DFT results

Q: What does DFT-HSE06 give for Mo$_3$PtSe$_3$STe$_4$ in Cm, monoclinic (remark: doubtful: it includes the strain energy of another functional's geometry)?
A: The energy of mixing ΔE$_{mix}$ (reference states: Mo$_3$PtS$_4$Te$_4$ and Mo$_3$PtSe$_4$Te$_4$, both in space group R3m) is 2.584 meV per atom.